First-principles data

With r2SCAN, for the best-conducting or the mean polarisation, we obtain for strontium ruthenium oxide (SrRu2O8) (#148) an energy ħω_pl of the lowest plasma resonance (highest-conductivity or mean polarisation) of 0.70 eV.
With r2SCAN+rVV10, for the best-conducting or the mean polarisation, we obtain for magnesium zirconium nitride (MgZr5N6) (#12) an energy ħω_pl of the lowest plasma resonance (highest-conductivity or mean polarisation) of 2.74 eV.
With r2SCAN, for the best-conducting or the mean polarisation, we obtain for Dy5Ru2Bi (I4/mcm) (remark: above a zero of ε1 at 1.05 eV that is too damped to count) an energy ħω_pl of the lowest plasma resonance (highest-conductivity or mean polarisation) of 12.99 eV.
Calculations on Ho4GaSe3 (I4/mmm) with r2SCAN+rVV10, for the best-conducting or the mean polarisation (remark: above a zero of ε1 at 0.93 eV that is too damped to count) yield an energy ħω_pl of the lowest plasma resonance (highest-conductivity or mean polarisation) of 15.49 eV.
With r2SCAN, for the best-conducting or the mean polarisation, we obtain for C49 HfGe2 (remark: above a zero of ε1 at 0.89 eV that is too damped to count) an energy ħω_pl of the lowest plasma resonance (highest-conductivity or mean polarisation) of 18.52 eV.
Calculations on hafnium antimonide (HfSb2) (#129) with r2SCAN, for the best-conducting or the mean polarisation (remark: above a zero of ε1 at 1.07 eV that is too damped to count) yield an energy ħω_pl of the lowest plasma resonance (highest-conductivity or mean polarisation) of 16.85 eV.
Calculations on titanium indium nitride (Ti2In2N) (#166) with r2SCAN, for the best-conducting or the mean polarisation (remark: above a zero of ε1 at 0.81 eV that is too damped to count) yield an energy ħω_pl of the lowest plasma resonance (highest-conductivity or mean polarisation) of 13.78 eV.
Calculations on sodium barium oxide (NaBa2O) (#67) with r2SCAN, for the best-conducting or the mean polarisation yield an energy ħω_pl of the lowest plasma resonance (highest-conductivity or mean polarisation) of 3.08 eV.
With r2SCAN+rVV10, for the best-conducting or the mean polarisation, we obtain for Cu3TeSe4 (#65) (remark: above a zero of ε1 at 3.67 eV that is too damped to count) an energy ħω_pl of the lowest plasma resonance (highest-conductivity or mean polarisation) of 18.82 eV.
Calculations on Fe13Ga3 intermetallic (#221) with r2SCAN, for the best-conducting or the mean polarisation (remark: above a zero of ε1 at 5.72 eV that is too damped to count) yield an energy ħω_pl of the lowest plasma resonance (highest-conductivity or mean polarisation) of 16.11 eV.
With r2SCAN, for the best-conducting or the mean polarisation, we obtain for titanium cobalt nitride (Ti3CoN) (#63) (remark: above a zero of ε1 at 0.42 eV that is too damped to count) an energy ħω_pl of the lowest plasma resonance (highest-conductivity or mean polarisation) of 13.96 eV.
With r2SCAN, for the best-conducting or the mean polarisation, we obtain for praseodymium technetium silicide (PrTc4Si2) (#65) (remark: above a zero of ε1 at 1.05 eV that is too damped to count) an energy ħω_pl of the lowest plasma resonance (highest-conductivity or mean polarisation) of 16.75 eV.
Calculations on Hf2CuSi2 (C2/m) with r2SCAN, for the best-conducting or the mean polarisation (remark: above a zero of ε1 at 0.99 eV that is too damped to count) yield an energy ħω_pl of the lowest plasma resonance (highest-conductivity or mean polarisation) of 18.53 eV.
Calculations on Ca2RhCu3 intermetallic (#166) with r2SCAN, for the best-conducting or the mean polarisation (remark: above a zero of ε1 at 0.57 eV that is too damped to count) yield an energy ħω_pl of the lowest plasma resonance (highest-conductivity or mean polarisation) of 9.91 eV.
With r2SCAN, for the best-conducting or the mean polarisation, we obtain for antiperovskite La3SnN (remark: above a zero of ε1 at 1.51 eV that is too damped to count) an energy ħω_pl of the lowest plasma resonance (highest-conductivity or mean polarisation) of 10.96 eV.
With r2SCAN, for the best-conducting or the mean polarisation, we obtain for Sr3Ta4O12 (Im-3m) an energy ħω_pl of the lowest plasma resonance (highest-conductivity or mean polarisation) of 1.96 eV.